Calculated properties

## H3O⁺-mediated Si–O bond hydrolysis in Si(OSiH3)(OH)2–OSiH3 (SiO2 cluster model) in aqueous solution, 6 additional explicit H₂O, etchant at 1 mol L⁻¹, associative reaction path
PBE0-D3(BJ)/SMD//B3LYP-D4 results
remark: this method missed its lab check; in ωB97M-V/SMD it lies below a neighboring minimum, so is no barrier from that side; probably too high, as the hydronium must stay beside the bond
free energy of the Si–O bond-forming transition state TS1 relative to the isolated reactants at 25 °C: 72.7 kJ mol⁻¹
Gibbs energy ΔG at 25 °C of transition state 3 (silicon–oxygen bond cleavage accompanied by hydrogen transfer) referenced to infinitely separated reactants: 77.4 kJ mol⁻¹

## Ga–As bond cleavage in GaCl2(H2O)-AsH2 (a cluster model of GaAs) by OH⁻ in aqueous solution, 3 extra explicit H2O, [etchant] = 1 M, hydrolysis pathway
ωB97M-V/SMD//B3LYP-D4 results
remark: this method missed its lab check; includes the metal's uptake of water; the metal may hold too few waters
free energy of TS1 (forming Ga-O, breaking Ga-As) relative to isolated reactants at 25 °C: 45.0 kJ mol⁻¹
ΔG_INT relative to infinitely separated reactants (bond cleaved, no new group besides water bound to the metal), 25 °C: 26.0 kJ mol⁻¹

## aqueous HF cleavage of the Si-O bond of Si(OH)2-O in a Si(OH)2O(SiH2O)3 ring cluster for SiO2, 3 additional explicit H₂O, etchant at 1 mol L⁻¹, associative reaction path
ωB97M-V/C-PCM//B3LYP-D4 results
remark: this method missed its lab check
G(TS1) − ΣG(isolated reactants) at 25 °C (Si–F bond formation and 3 H transfers): 71.1 kJ mol⁻¹
G(first intermediate, adduct) − G(separated reactants) at 25 °C: 19.9 kJ mol⁻¹
G_rel of the 3rd TS (H transfer, T = 25 °C, zero at separated reactants): 47.1 kJ mol⁻¹
Gibbs free energy of the third intermediate (adduct) relative to the separated reactants at 25 °C: 42.3 kJ mol⁻¹

## aqueous-phase hydrolysis of the Si-N linkage by water in the SiF3-NHCH3 cluster representing SiCN, associative mechanism, in pure water, 3 extra water molecules treated explicitly
ωB97M-V/C-PCM//B3LYP-D4 results
remark: this method missed its lab check; in ωB97M-V/SMD it lies below a neighboring minimum, so is no barrier from that side
free energy of the Si–O bond-forming transition state TS1 relative to the isolated reactants at 25 °C: 29.5 kJ mol⁻¹
Gibbs free energy change at 25 °C from the separated reactants to the third transition state (2 H transfers): 25.0 kJ mol⁻¹

## aq. ClO⁻ oxidation of SiH2F-SiH3 (Si-Si bond, Si cluster model), stepwise oxidative pathway, 1 M etchant, 3 added explicit waters
LC-ωPBE-D3(BJ)/SMD//B3LYP-D4 results
remark: this method missed its lab check; no saddle was found, so a constrained structure stands in for it
free energy of the Si–O bond-forming transition state TS1 relative to the isolated reactants at 25 °C: 45.3 kJ mol⁻¹

## aqueous cleavage of the Ge-O bond of Ge(GeH3)3-OGeH3 (a cluster model of germanium's native oxide) by F⁻, 3 additional explicit H₂O, etchant at 1 mol L⁻¹, associative reaction path
LC-ωPBE-D3(BJ)/SMD//B3LYP-D4 results
remark: this method missed its lab check; no saddle was found, so a constrained structure stands in for it
free energy of the Ge–F bond-forming transition state TS1 relative to the isolated reactants at 25 °C: 64.2 kJ mol⁻¹
ΔG‡(TS2) with respect to the separated reactants for Ge–O bond scission at 25 °C: 90.0 kJ mol⁻¹

## Si–N bond cleavage by F⁻ in the silicon nitride cluster model SiF3-N(SiH3)2 in aqueous solution, 6 additional explicit H₂O, etchant at 1 mol L⁻¹, associative reaction path
PBE0-D3(BJ)/SMD//B3LYP-D4 results
remark: this method missed its lab check; no saddle was found, so a constrained structure stands in for it
free energy of the Si–F bond-forming transition state TS1 relative to the isolated reactants at 25 °C: 25.5 kJ mol⁻¹

## the aqueous cleavage of the Si-O bond of SiF3-OSiH3 (a cluster model of SiO2) by H3PO4, 2 further explicit waters, etchant at 1 mol/L, associative path
r2SCAN-D4/SMD//B3LYP-D4 results
remark: this method missed its lab check; in ωB97M-V/SMD it lies below a neighboring minimum, so is no barrier from that side
free energy of the Si–O bond-forming transition state TS1 relative to the isolated reactants at 25 °C: 22.7 kJ mol⁻¹
G_rel of the 3rd TS (H transfer, T = 25 °C, zero at separated reactants): 14.3 kJ mol⁻¹